{"compound": "Hg3ZrTe2Br6", "space_group": "R-3m", "method": "G0W0@r2SCAN", "calculated excess of the least direct gap over the band gap by G0W0, before the exciton [eV]": 0.05}
{"compound": "Sr(SCN)2", "space_group": "C2/m", "method": "G0W0@r2SCAN", "calculated excess of the least direct gap over the band gap by G0W0, before the exciton [eV]": 0.10}
{"compound": "Na2TaSbO6", "space_group": "P21/m", "method": "G0W0@r2SCAN", "calculated excess of the least direct gap over the band gap by G0W0, before the exciton [eV]": 0.04}
{"compound": "K3PdF5", "space_group": "Pnma", "method": "G0W0@r2SCAN", "calculated excess of the least direct gap over the band gap by G0W0, before the exciton [eV]": 0.07}